Simulation summary

Si(111) with a full monolayer of F, one bound to each top Si atom, surface F atom (bonded to Si, and to Zr of the adsorbate; level with the adsorbate-free surface's top heavy atom) beside reacted ZrCl4 (split into Cl3FZr (with F from the slab, on F) and Cl (on Si)), adsorption density 0.87 nm⁻²; r2SCAN+rVV10 (remark: an idealized termination; other products may be lower); d(F–Si): 1.65 angstrom; F–Zr bond length to the adsorbate: 2.54 angstrom